CrRb2H5 (P4/mmm) was studied in r2SCAN shifted to the HSE06 gap, where its refractive index at long wavelengths equals 1.65, its electronic permittivity equals 2.72, its refractive index at 589 nm equals 1.68, its birefringence at long wavelengths equals 0.015, its birefringence at 589 nm equals 0.019 and its Abbe number equals 26. Within r2SCAN+U shifted to the HSE06 gap, CsAcCoO4 (P21/m) is found to have a refractive index at long wavelengths of 1.89, an electronic permittivity of 3.59, a refractive index at 589 nm of 1.97, a birefringence at long wavelengths of 0.111, a birefringence at 589 nm of 0.133 and a Abbe number of 14. PuCd2AgO6 (R3) was studied in r2SCAN shifted to the HSE06 gap, where its refractive index at long wavelengths equals 2.63, its electronic permittivity equals 6.92, its refractive index at 589 nm equals 3.69, its birefringence at long wavelengths equals 0.018, its birefringence at 589 nm equals 0.273 and its onset of direct absorption at 1 per μm equals 1.94 eV. V2PaErO8 (I-4) was studied in r2SCAN shifted to the HSE06 gap, where its refractive index at long wavelengths equals 2.38, its electronic permittivity equals 5.68, its refractive index at 589 nm equals 2.70, its birefringence at long wavelengths equals 0.013, its birefringence at 589 nm equals 0.126 and its onset of direct absorption at 1 per μm equals 2.37 eV.